Relaxed structures from a DFT study of Cu on Si's site at the Si core of the Frank partial of vacancy type in SiC (P63mc)

They can include metastable forms and reference structures, such as a clean host or a free molecule. Learned potentials proposed many of the starting structures, and made any amorphous part.

The defect in the perfect supercell (C384CuSi383, charge -3), relaxed in r2SCAN:
768
Lattice="15.992 -20.1532 0 15.992 20.1532 0 0 0 12.3107" pbc="T T T"
Si 17.764 -17.643 0.007
C 17.769 -15.734 -0.001
Si 15.991 -15.122 -0.001
C 10.661 -13.227 0
C 15.992 -13.224 0
C 21.324 -13.224 -0.001
Si 14.216 -12.598 0
Si 19.546 -12.598 0
C 8.884 -10.702 0
C 14.215 -10.7 0
C 19.546 -10.7 0
Si 10.66 -10.077 0
Si 15.992 -10.079 0
Si 21.324 -10.078 0
C 10.662 -8.189 0
C 15.992 -8.188 0
C 21.323 -8.189 0
Si 7.103 -7.554 0
Si 12.437 -7.558 0
Si 17.769 -7.559 0
Si 23.102 -7.557 0
C 12.44 -5.663 0
C 17.769 -5.663 0
C 23.099 -5.663 0
Si 5.324 -5.031 0.007
Si 10.659 -5.039 0
Si 15.992 -5.04 0
Si 21.325 -5.04 0
Si 26.663 -5.036 0
C 10.666 -3.151 0
C 15.993 -3.151 0
C 21.321 -3.151 0.001
C 26.648 -3.15 0
Si 3.533 -2.533 0.033
Si 8.881 -2.522 0
Si 14.215 -2.521 0
Si 19.547 -2.52 0
Si 24.883 -2.521 0.001
C 3.556 -0.625 0.002
C 8.886 -0.625 0
C 14.216 -0.626 0
C 19.545 -0.626 0
C 24.875 -0.625 0
Si 0.02 -0.014 0.033
Si 5.314 -0.01 0.003
Si 10.657 -0.003 0
Si 15.992 -0.002 0
Si 21.325 -0.002 0
Si 26.663 -0.007 0.002
C 5.334 1.89 0
C 10.662 1.887 0
C 15.992 1.886 0
C 21.323 1.887 0
C 26.653 1.888 0
Si 7.102 2.514 0
Si 12.436 2.518 0
Si 17.769 2.519 0
Si 23.103 2.517 0
Si 28.439 2.512 0.002
C 7.11 4.414 0
C 12.439 4.412 0
C 17.769 4.411 0
C 23.099 4.412 0
C 28.43 4.415 0
Si 5.33 5.036 0.001
Si 10.661 5.036 0
Si 15.992 5.038 0
Si 21.324 5.037 0
Si 26.657 5.034 0
C 10.662 6.924 0
C 15.992 6.923 0
C 21.323 6.924 0
Si 8.885 7.557 0
Si 14.216 7.56 0
Si 19.546 7.56 0
Si 24.877 7.557 0
C 14.215 9.448 0
C 19.546 9.448 0
C 8.885 9.451 0
Si 10.664 10.078 0
Si 15.993 10.085 0.001
Si 21.321 10.078 -0.001
C 10.661 11.963 0
C 15.992 11.96 -0.001
Si 12.445 12.602 0
Si 17.767 12.615 0.003
C 12.438 14.489 0
C 17.769 14.488 0
Si 15.992 15.161 0.002
Si 14.255 17.62 -0.001
Si 15.113 -17.643 1.539
C 15.102 -15.734 1.539
Si 13.33 -15.12 1.539
Si 18.658 -15.122 1.539
C 13.326 -13.225 1.539
C 18.659 -13.224 1.539
Si 11.551 -12.597 1.539
Si 16.881 -12.599 1.539
C 11.549 -10.701 1.539
C 16.881 -10.7 1.539
C 22.212 -10.7 1.539
Si 7.994 -10.076 1.539
Si 13.326 -10.079 1.539
Si 18.658 -10.079 1.539
C 7.997 -8.191 1.539
C 13.327 -8.188 1.539
C 18.658 -8.188 1.539
C 23.988 -8.189 1.539
Si 9.77 -7.557 1.539
Si 15.103 -7.559 1.539
Si 20.436 -7.558 1.539
Si 25.77 -7.555 1.539
C 9.776 -5.664 1.539
C 15.105 -5.663 1.539
C 20.434 -5.663 1.539
C 25.764 -5.663 1.539
Si 7.992 -5.038 1.539
Si 13.326 -5.04 1.539
Si 18.659 -5.04 1.539
Si 23.994 -5.039 1.539
C 2.812 -3.199 1.539
C 8.003 -3.151 1.539
C 13.329 -3.151 1.539
C 18.657 -3.151 1.539
C 23.985 -3.151 1.539
C 29.316 -3.151 1.539
Si 6.208 -2.527 1.539
Si 11.548 -2.521 1.539
Si 16.881 -2.52 1.539
Si 22.214 -2.521 1.539
Si 27.561 -2.524 1.539
C 6.221 -0.625 1.539
C 11.551 -0.626 1.539
C 16.881 -0.626 1.539
C 22.21 -0.625 1.539
C 27.542 -0.625 1.539
C 0.888 -0.48 1.539
Si 2.627 -0.014 1.539
Si 7.987 -0.006 1.539
Si 13.325 -0.002 1.539
Si 18.658 -0.002 1.539
Si 23.993 -0.004 1.539
Si 29.34 -0.017 1.539
C 2.684 1.911 1.539
C 7.998 1.887 1.539
C 13.328 1.886 1.539
C 18.657 1.886 1.539
C 23.988 1.887 1.539
C 29.319 1.888 1.539
Si 4.439 2.521 1.539
Si 9.769 2.516 1.539
Si 15.103 2.518 1.539
Si 20.436 2.518 1.539
Si 25.771 2.515 1.539
C 4.45 4.424 1.539
C 9.774 4.412 1.539
C 15.104 4.411 1.539
C 20.434 4.412 1.539
C 25.765 4.413 1.539
Si 7.995 5.035 1.539
Si 13.326 5.038 1.539
Si 18.658 5.038 1.539
Si 23.991 5.036 1.539
C 7.997 6.926 1.539
C 13.327 6.923 1.539
C 18.657 6.923 1.539
C 23.988 6.924 1.539
Si 6.219 7.556 1.539
Si 11.55 7.558 1.539
Si 16.881 7.561 1.539
Si 22.211 7.558 1.539
C 11.55 9.45 1.539
C 16.881 9.448 1.539
C 22.212 9.448 1.539
Si 7.998 10.076 1.539
Si 13.33 10.082 1.539
Si 18.656 10.085 1.539
C 13.327 11.961 1.539
C 18.659 11.96 1.539
Si 15.109 12.614 1.539
Si 20.437 12.6 1.539
C 15.103 14.487 1.539
C 20.45 14.465 1.539
Si 13.344 15.126 1.539
Si 18.654 15.161 1.539
Cu 16.884 17.626 1.537
Si 3.534 -2.533 3.045
Si 0.02 -0.013 3.046
C 15.982 -18.242 3.094
Si 17.764 -17.643 3.071
C 17.769 -15.734 3.079
Si 15.991 -15.122 3.079
C 10.661 -13.227 3.078
C 15.992 -13.224 3.078
C 21.324 -13.224 3.079
Si 14.216 -12.598 3.078
Si 19.545 -12.598 3.078
C 8.884 -10.702 3.078
C 14.215 -10.7 3.078
C 19.546 -10.7 3.078
Si 10.66 -10.077 3.078
Si 15.992 -10.079 3.078
Si 21.324 -10.078 3.078
C 10.662 -8.189 3.078
C 15.992 -8.188 3.078
C 21.323 -8.189 3.078
Si 7.103 -7.554 3.078
Si 12.437 -7.558 3.078
Si 17.769 -7.559 3.078
Si 23.102 -7.557 3.078
C 7.114 -5.665 3.08
C 12.44 -5.663 3.078
C 17.769 -5.663 3.078
C 23.099 -5.663 3.078
Si 5.324 -5.03 3.071
Si 10.66 -5.039 3.078
Si 15.992 -5.04 3.078
Si 21.325 -5.04 3.078
Si 26.663 -5.036 3.078
C 10.666 -3.151 3.078
C 15.993 -3.151 3.078
C 21.321 -3.151 3.078
C 5.357 -3.148 3.095
C 26.648 -3.15 3.078
Si 8.881 -2.522 3.078
Si 14.215 -2.521 3.078
Si 19.547 -2.52 3.078
Si 24.883 -2.521 3.077
C 3.556 -0.625 3.076
C 8.886 -0.625 3.078
C 14.216 -0.626 3.078
C 19.545 -0.626 3.078
C 24.875 -0.625 3.078
C 30.207 -0.625 3.08
Si 5.314 -0.01 3.075
Si 10.657 -0.003 3.078
Si 15.992 -0.002 3.078
Si 21.325 -0.002 3.078
Si 26.663 -0.007 3.076
C 5.334 1.89 3.078
C 10.663 1.887 3.078
C 15.993 1.886 3.078
C 21.323 1.887 3.078
C 26.653 1.888 3.078
Si 7.102 2.514 3.078
Si 12.436 2.518 3.078
Si 17.769 2.519 3.078
Si 23.103 2.517 3.078
Si 28.439 2.512 3.077
C 7.11 4.414 3.078
C 12.439 4.412 3.078
C 17.769 4.411 3.078
C 23.099 4.412 3.078
C 28.43 4.415 3.079
Si 5.33 5.036 3.078
Si 10.661 5.036 3.078
Si 15.992 5.038 3.078
Si 21.324 5.037 3.078
Si 26.657 5.034 3.078
C 10.662 6.924 3.078
C 15.992 6.923 3.078
C 21.323 6.924 3.078
Si 8.885 7.557 3.078
Si 14.216 7.56 3.078
Si 19.546 7.56 3.078
Si 24.877 7.557 3.078
C 14.215 9.448 3.078
C 19.546 9.448 3.078
C 8.885 9.451 3.078
Si 10.664 10.078 3.078
Si 15.993 10.085 3.077
Si 21.321 10.078 3.079
C 10.661 11.963 3.078
C 15.992 11.961 3.079
C 21.326 11.956 3.081
Si 12.445 12.602 3.077
Si 17.767 12.615 3.075
C 12.438 14.489 3.078
C 17.769 14.488 3.078
Si 15.992 15.162 3.075
Si 14.255 17.62 3.078
C 15.921 16.956 3.195
Si 15.106 -17.632 4.617
C 15.099 -15.728 4.623
Si 13.328 -15.117 4.618
Si 18.655 -15.121 4.615
C 13.325 -13.224 4.617
C 18.658 -13.225 4.617
Si 11.55 -12.597 4.617
Si 16.881 -12.598 4.616
C 11.549 -10.7 4.617
C 16.881 -10.699 4.617
C 22.212 -10.7 4.617
Si 7.994 -10.076 4.617
Si 13.326 -10.079 4.617
Si 18.658 -10.079 4.617
C 7.997 -8.19 4.617
C 13.327 -8.188 4.617
C 18.657 -8.188 4.617
C 23.988 -8.189 4.617
Si 9.77 -7.557 4.617
Si 15.103 -7.559 4.617
Si 20.436 -7.558 4.617
Si 25.769 -7.555 4.616
C 9.777 -5.664 4.618
C 15.105 -5.663 4.617
C 20.433 -5.663 4.616
C 25.763 -5.663 4.616
Si 7.994 -5.037 4.616
Si 13.326 -5.04 4.617
Si 18.659 -5.04 4.616
Si 23.992 -5.039 4.616
C 13.329 -3.151 4.617
C 18.657 -3.151 4.616
C 23.984 -3.151 4.616
C 2.667 -3.15 4.616
C 8.01 -3.15 4.623
C 29.291 -3.148 4.626
Si 6.221 -2.523 4.616
Si 11.549 -2.521 4.617
Si 16.881 -2.52 4.616
Si 22.213 -2.521 4.616
Si 27.543 -2.524 4.622
C 0.886 -0.625 4.616
C 6.223 -0.624 4.618
C 11.552 -0.625 4.617
C 16.881 -0.626 4.616
C 22.209 -0.625 4.617
C 27.538 -0.624 4.618
Si 2.655 -0.018 4.603
Si 7.99 -0.004 4.617
Si 13.325 -0.002 4.617
Si 18.658 -0.002 4.616
Si 23.992 -0.003 4.616
Si 29.332 -0.011 4.608
C 2.664 1.888 4.616
C 7.998 1.888 4.617
C 13.328 1.886 4.617
C 18.657 1.886 4.617
C 23.988 1.887 4.617
C 29.316 1.89 4.619
Si 4.435 2.511 4.613
Si 9.77 2.517 4.617
Si 15.103 2.518 4.617
Si 20.436 2.518 4.617
Si 25.77 2.515 4.616
C 4.443 4.415 4.616
C 9.774 4.413 4.617
C 15.104 4.411 4.617
C 20.434 4.412 4.617
C 25.764 4.413 4.617
Si 7.995 5.035 4.617
Si 13.326 5.038 4.617
Si 18.658 5.038 4.617
Si 23.99 5.036 4.617
C 7.997 6.926 4.617
C 13.327 6.923 4.617
C 18.657 6.923 4.617
C 23.988 6.924 4.617
Si 6.219 7.556 4.617
Si 11.55 7.557 4.617
Si 16.881 7.56 4.616
Si 22.211 7.557 4.617
C 11.549 9.448 4.617
C 16.881 9.448 4.616
C 22.212 9.448 4.618
Si 7.998 10.076 4.617
Si 13.328 10.078 4.616
Si 18.656 10.083 4.616
C 13.323 11.955 4.617
C 18.657 11.962 4.616
Si 15.103 12.601 4.62
Si 20.43 12.603 4.614
C 15.096 14.466 4.627
C 20.436 14.49 4.615
Si 13.337 15.122 4.617
Si 18.647 15.127 4.605
Si 16.858 17.619 4.58
Si 3.542 -2.524 6.144
Si 0.007 -0.012 6.145
Si 15.986 15.124 6.149
Si 14.221 17.625 6.149
C 15.989 -18.262 6.157
Si 17.767 -17.643 6.152
C 17.768 -15.738 6.156
Si 15.991 -15.118 6.156
C 10.661 -13.227 6.156
C 15.993 -13.223 6.157
C 21.323 -13.227 6.156
Si 14.216 -12.598 6.155
Si 19.545 -12.598 6.155
C 8.885 -10.702 6.156
C 14.215 -10.7 6.156
C 19.546 -10.7 6.156
Si 10.66 -10.077 6.156
Si 15.992 -10.079 6.155
Si 21.323 -10.078 6.156
C 10.662 -8.189 6.156
C 15.992 -8.188 6.155
C 21.322 -8.189 6.155
Si 7.104 -7.554 6.155
Si 12.437 -7.558 6.156
Si 17.769 -7.559 6.155
Si 23.102 -7.557 6.155
C 7.109 -5.663 6.156
C 12.441 -5.663 6.156
C 17.769 -5.663 6.155
C 23.097 -5.663 6.155
Si 5.323 -5.034 6.152
Si 10.661 -5.039 6.156
Si 15.993 -5.04 6.155
Si 21.325 -5.039 6.155
Si 26.657 -5.037 6.156
C 10.668 -3.151 6.158
C 15.993 -3.151 6.155
C 21.319 -3.151 6.155
C 26.638 -3.15 6.16
C 5.335 -3.149 6.157
Si 8.886 -2.521 6.157
Si 14.216 -2.52 6.155
Si 19.546 -2.52 6.155
Si 24.875 -2.521 6.158
C 3.554 -0.624 6.154
C 8.888 -0.624 6.156
C 14.217 -0.625 6.155
C 19.545 -0.626 6.155
C 24.873 -0.625 6.156
C 30.206 -0.625 6.155
Si 5.323 -0.008 6.153
Si 10.659 -0.003 6.156
Si 15.992 -0.002 6.155
Si 21.324 -0.002 6.155
Si 26.66 -0.005 6.154
C 5.33 1.888 6.155
C 10.663 1.887 6.156
C 15.993 1.886 6.155
C 21.322 1.887 6.155
C 26.651 1.888 6.156
Si 7.102 2.514 6.155
Si 12.437 2.518 6.156
Si 17.77 2.518 6.155
Si 23.102 2.517 6.155
Si 28.435 2.513 6.154
C 7.108 4.413 6.155
C 12.439 4.412 6.156
C 17.769 4.411 6.155
C 23.099 4.412 6.155
C 28.428 4.415 6.157
Si 5.327 5.033 6.155
Si 10.661 5.036 6.156
Si 15.992 5.038 6.155
Si 21.324 5.037 6.155
Si 26.655 5.035 6.156
C 10.662 6.924 6.156
C 15.992 6.922 6.155
C 21.322 6.924 6.156
Si 8.885 7.557 6.156
Si 14.216 7.559 6.155
Si 19.546 7.56 6.155
Si 24.877 7.557 6.156
C 14.215 9.448 6.155
C 19.546 9.45 6.155
C 8.884 9.451 6.156
Si 10.663 10.077 6.155
Si 15.994 10.079 6.156
Si 21.321 10.08 6.155
C 10.66 11.962 6.156
C 15.994 11.955 6.158
C 21.323 11.964 6.155
Si 12.443 12.6 6.155
Si 17.767 12.604 6.153
C 12.432 14.487 6.156
C 17.768 14.49 6.155
C 15.996 17.006 6.171
Si 15.107 -17.641 7.694
C 15.102 -15.737 7.695
Si 13.328 -15.12 7.694
Si 18.654 -15.121 7.694
C 13.326 -13.226 7.694
C 18.658 -13.226 7.694
Si 11.551 -12.598 7.694
Si 16.881 -12.597 7.694
C 11.55 -10.701 7.694
C 16.882 -10.699 7.694
C 22.211 -10.701 7.694
Si 7.994 -10.075 7.694
Si 13.326 -10.078 7.694
Si 18.658 -10.079 7.694
C 7.997 -8.189 7.694
C 13.328 -8.188 7.694
C 18.658 -8.188 7.694
C 23.987 -8.19 7.694
Si 9.77 -7.556 7.694
Si 15.104 -7.559 7.694
Si 20.436 -7.558 7.694
Si 25.768 -7.556 7.694
C 9.775 -5.663 7.694
C 15.105 -5.663 7.694
C 20.434 -5.663 7.694
C 25.759 -5.665 7.694
Si 7.992 -5.037 7.694
Si 13.327 -5.04 7.694
Si 18.659 -5.04 7.694
Si 23.989 -5.039 7.694
C 13.332 -3.151 7.694
C 18.657 -3.151 7.694
C 23.977 -3.151 7.694
C 29.313 -3.151 7.694
C 2.669 -3.148 7.694
C 8.001 -3.15 7.694
Si 6.212 -2.521 7.694
Si 11.552 -2.52 7.694
Si 16.881 -2.52 7.694
Si 22.21 -2.521 7.694
Si 27.545 -2.524 7.694
C 0.888 -0.623 7.694
C 6.221 -0.624 7.695
C 11.553 -0.625 7.694
C 16.881 -0.626 7.694
C 22.208 -0.625 7.694
C 27.54 -0.626 7.694
Si 2.662 -0.01 7.694
Si 7.991 -0.004 7.694
Si 13.326 -0.002 7.694
Si 18.658 -0.002 7.694
Si 23.99 -0.003 7.694
Si 29.328 -0.009 7.694
C 2.664 1.889 7.695
C 7.997 1.887 7.694
C 13.328 1.886 7.694
C 18.657 1.886 7.694
C 23.986 1.887 7.694
C 29.317 1.888 7.694
Si 4.437 2.512 7.694
Si 9.77 2.516 7.694
Si 15.103 2.518 7.694
Si 20.436 2.518 7.694
Si 25.768 2.516 7.694
C 4.442 4.414 7.694
C 9.774 4.412 7.694
C 15.104 4.411 7.694
C 20.434 4.411 7.694
C 25.763 4.413 7.694
Si 7.994 5.035 7.694
Si 13.327 5.037 7.694
Si 18.658 5.038 7.694
Si 23.989 5.036 7.694
C 7.997 6.925 7.694
C 13.327 6.923 7.694
C 18.658 6.923 7.694
C 23.987 6.925 7.694
Si 6.219 7.555 7.694
Si 11.55 7.558 7.694
Si 16.881 7.558 7.694
Si 22.211 7.559 7.694
C 11.55 9.449 7.694
C 16.882 9.445 7.694
C 22.211 9.451 7.694
Si 7.997 10.076 7.694
Si 13.329 10.079 7.694
Si 18.657 10.081 7.694
C 13.326 11.96 7.694
C 18.658 11.963 7.694
Si 15.107 12.602 7.694
Si 20.431 12.602 7.694
C 15.102 14.487 7.694
C 20.435 14.491 7.694
Si 13.33 15.116 7.694
Si 18.649 15.121 7.694
Si 16.872 17.627 7.694
C 15.989 -18.262 9.232
Si 17.767 -17.643 9.237
C 17.768 -15.738 9.233
Si 15.991 -15.118 9.232
C 10.661 -13.227 9.233
C 15.993 -13.223 9.232
C 21.323 -13.227 9.233
Si 14.216 -12.598 9.233
Si 19.545 -12.598 9.233
C 8.885 -10.702 9.233
C 14.215 -10.7 9.233
C 19.546 -10.7 9.233
Si 10.66 -10.077 9.233
Si 15.992 -10.079 9.233
Si 21.323 -10.078 9.233
C 10.662 -8.189 9.233
C 15.992 -8.188 9.233
C 21.322 -8.189 9.233
Si 7.104 -7.554 9.234
Si 12.437 -7.558 9.233
Si 17.769 -7.559 9.233
Si 23.102 -7.557 9.233
C 7.109 -5.663 9.233
C 12.441 -5.663 9.233
C 17.769 -5.663 9.233
C 23.097 -5.663 9.234
Si 5.323 -5.034 9.237
Si 10.661 -5.039 9.233
Si 15.993 -5.04 9.233
Si 21.325 -5.039 9.234
Si 26.657 -5.037 9.232
C 10.668 -3.151 9.231
C 15.993 -3.151 9.233
C 21.319 -3.151 9.234
C 26.638 -3.15 9.229
C 5.335 -3.149 9.232
Si 3.542 -2.524 9.244
Si 8.886 -2.521 9.232
Si 14.216 -2.52 9.233
Si 19.546 -2.52 9.234
Si 24.875 -2.521 9.231
C 3.554 -0.624 9.234
C 8.888 -0.624 9.232
C 14.216 -0.626 9.233
C 19.545 -0.626 9.233
C 24.873 -0.625 9.232
C 30.206 -0.625 9.233
Si 0.007 -0.012 9.243
Si 5.323 -0.008 9.236
Si 10.659 -0.003 9.233
Si 15.992 -0.002 9.233
Si 21.324 -0.002 9.233
Si 26.66 -0.005 9.234
C 5.33 1.888 9.234
C 10.663 1.887 9.233
C 15.993 1.886 9.233
C 21.322 1.887 9.233
C 26.651 1.888 9.232
Si 7.102 2.514 9.234
Si 12.437 2.518 9.233
Si 17.77 2.518 9.233
Si 23.102 2.517 9.233
Si 28.435 2.513 9.234
C 7.108 4.413 9.233
C 12.439 4.412 9.233
C 17.769 4.411 9.233
C 23.099 4.412 9.233
C 28.428 4.415 9.232
Si 5.328 5.033 9.234
Si 10.661 5.036 9.233
Si 15.992 5.038 9.233
Si 21.324 5.037 9.233
Si 26.655 5.035 9.233
C 10.662 6.924 9.233
C 15.992 6.922 9.233
C 21.322 6.924 9.233
Si 8.885 7.557 9.233
Si 14.216 7.559 9.233
Si 19.546 7.56 9.233
Si 24.877 7.557 9.233
C 14.215 9.447 9.233
C 19.546 9.449 9.233
C 8.884 9.451 9.233
Si 10.663 10.077 9.233
Si 15.994 10.079 9.232
Si 21.321 10.08 9.233
C 10.66 11.962 9.233
C 15.994 11.955 9.231
C 21.323 11.964 9.233
Si 12.442 12.6 9.234
Si 17.767 12.604 9.235
C 12.432 14.487 9.232
C 17.768 14.489 9.234
Si 15.986 15.124 9.24
C 15.996 17.006 9.217
Si 14.221 17.625 9.24
Si 15.106 -17.632 10.773
C 15.099 -15.728 10.766
Si 13.328 -15.117 10.771
Si 18.655 -15.121 10.774
C 13.325 -13.224 10.772
C 18.658 -13.225 10.771
Si 11.55 -12.597 10.772
Si 16.881 -12.598 10.772
C 11.549 -10.7 10.772
C 16.881 -10.7 10.772
C 22.212 -10.7 10.771
Si 7.994 -10.076 10.772
Si 13.326 -10.079 10.772
Si 18.658 -10.079 10.772
C 7.997 -8.19 10.771
C 13.327 -8.188 10.772
C 18.657 -8.188 10.772
C 23.988 -8.189 10.772
Si 9.77 -7.557 10.772
Si 15.103 -7.559 10.772
Si 20.435 -7.558 10.772
Si 25.769 -7.555 10.772
C 9.777 -5.664 10.771
C 15.105 -5.663 10.772
C 20.433 -5.663 10.772
C 25.763 -5.663 10.772
Si 7.993 -5.037 10.773
Si 13.326 -5.04 10.772
Si 18.659 -5.04 10.772
Si 23.992 -5.039 10.772
C 13.329 -3.151 10.772
C 18.657 -3.151 10.773
C 23.984 -3.15 10.772
C 2.667 -3.15 10.773
C 8.01 -3.15 10.765
C 29.29 -3.148 10.762
Si 6.221 -2.523 10.773
Si 11.549 -2.521 10.772
Si 16.881 -2.52 10.772
Si 22.213 -2.521 10.772
Si 27.543 -2.524 10.767
C 0.885 -0.625 10.773
C 6.223 -0.624 10.771
C 11.552 -0.625 10.772
C 16.881 -0.626 10.772
C 22.209 -0.625 10.772
C 27.538 -0.624 10.77
Si 2.655 -0.017 10.786
Si 7.99 -0.004 10.772
Si 13.325 -0.002 10.772
Si 18.658 -0.002 10.772
Si 23.992 -0.003 10.772
Si 29.332 -0.011 10.781
C 2.664 1.888 10.773
C 7.998 1.888 10.772
C 13.328 1.886 10.772
C 18.657 1.886 10.772
C 23.988 1.887 10.772
C 29.316 1.89 10.77
Si 4.436 2.511 10.776
Si 9.77 2.517 10.772
Si 15.103 2.518 10.772
Si 20.436 2.518 10.772
Si 25.77 2.515 10.773
C 4.443 4.415 10.773
C 9.774 4.413 10.772
C 15.104 4.411 10.772
C 20.434 4.412 10.772
C 25.764 4.413 10.772
Si 7.995 5.035 10.772
Si 13.326 5.037 10.772
Si 18.658 5.038 10.772
Si 23.99 5.036 10.772
C 7.997 6.926 10.772
C 13.327 6.923 10.772
C 18.657 6.923 10.772
C 23.988 6.924 10.772
Si 6.219 7.556 10.772
Si 11.55 7.557 10.772
Si 16.881 7.56 10.772
Si 22.211 7.557 10.771
C 11.549 9.448 10.772
C 16.881 9.448 10.772
C 22.212 9.448 10.771
Si 7.998 10.076 10.772
Si 13.328 10.078 10.772
Si 18.656 10.083 10.773
C 13.323 11.955 10.771
C 18.657 11.961 10.772
Si 15.103 12.601 10.768
Si 20.43 12.603 10.775
C 15.096 14.465 10.762
C 20.436 14.489 10.773
Si 13.337 15.122 10.771
Si 18.647 15.127 10.783
Si 16.858 17.619 10.808
C 15.92 16.955 12.192
C 15.982 -18.242 12.295
C 7.114 -5.665 12.309
C 5.357 -3.148 12.294
C 30.207 -0.626 12.309
C 21.325 11.956 12.308
